{"formula": "orthorhombic lanthanum indate", "sg": "Pnma", "case": "substitutional Si impurity at the In site (SiIn), 1-in-8 replacement", "xc": "HSE", "calculated widest band gap in the vicinity of the Fermi level [eV]": 4.048, "calculated HOMO-LUMO gap [eV]": 0.000}
{"formula": "Ti6InBi", "sg": "Pm-3", "case": "neutral In vacancy, 32-atom cell", "xc": "r²SCAN", "density of states N(E) averaged over approximately EF ± 0.4 eV [states/eV per atom]": 1.474}